Computed values

DFT-r2SCAN gives Al5N3PAs (Imm2) (+1% biaxial strain in the (010) plane) a N(E) within ~0.2 eV of E_F of 0.020 states/eV per atom.

EAM (force field) gives TaCoNiAl5 (Pmm2) (remark: doubtful: it relaxed to a cell whose proportions differ from the given one's by over 8%) a bulk modulus K of 96 GPa.

HSE06+D3 gives C7H7ClO4 (P-1) ((010) in-plane biaxial strain of +4.5%) a calculated E_g of 3.95 eV.

DFT (LDA) gives Mg8Si3GeO16 (Pm) (remark: doubtful: it includes the strain energy of another functional's geometry) an E_form of -3.01 eV per atom.

DFT-PBEsol gives Ta2NbMo6 (C2/m) an E_form of -0.11 eV per atom.

DFT-PBEsol gives Cd4MgBeSe4Te2 (Pmm2) (under 3 GPa) a bulk modulus K of 63 GPa.

DFT-HSE06 predicts that Ta4AuHgC2 (P-6m2) has a calculated E_g of 0.00 eV.

DFT-HSE06 predicts that Ba3Ta2CrO9 (P-3m1) (+1% [0001] uniaxial strain) has a calculated E_g of 0.00 eV.